Computed values

NaH2AlCO5 in Imma was studied in HSE06@PBE, where its theoretical band gap equals 7.44 eV.
B-Ta2O5 in C2/c (+1.2% biaxial strain in the (001) plane) was studied in GLLB-SC, where its theoretical band gap equals 5.51 eV. When unstrained Ta2O5 (phase not stated) is measured, the band gap is 4.0 eV (approximate).
h-BN in P63/mmc, No. 194 (+2.4% biaxial (0001) strain at constant perpendicular cell length) was studied in r²SCAN, where its theoretical band gap equals 3.93 eV. Experiment gives unstrained BN (hexagonal, P63/mmc) a band gap of 5.8 eV (298 K).
A sheet of GaSe was studied in GGA-PBEsol, where its theoretical band gap equals 2.00 eV.
Within GW (G₀W₀@PBE), Y2O3 in P-3m1, No. 164 (cell parameters taken from La2O3) is found to have a theoretical band gap of 4.82 eV. In experiments on unstrained Y2O3 (Ia-3), the band gap is 5.6 eV (approximate).
Within HSE, a nanosheet of MoSSe is found to have a theoretical band gap of 2.30 eV.
Hf4SSe6Te in Pm, No. 6 (+2.4% isotropic strain within the (001) plane) was studied in SCAN, where its theoretical band gap equals 0.17 eV.
Within GLLB-SC, a nanosheet of As2Te2Se is found to have a theoretical band gap of 1.53 eV.
Within r²SCAN, GaBSb2 in P-4m2, No. 115 is found to have a theoretical band gap of 0.00 eV.
Within GLLB-SC, Fe2GeS2Se in Pc, No. 7 (uniaxial strain ε = -2.4% along [001]) is found to have a theoretical band gap of 0.55 eV.
A nanosheet of W2S3Se was studied in GLLB-SC, where its theoretical band gap equals 2.50 eV.
Within LDA+U, Sr2TiSnO6 in Amm2, No. 38 is found to have a theoretical band gap of 2.34 eV.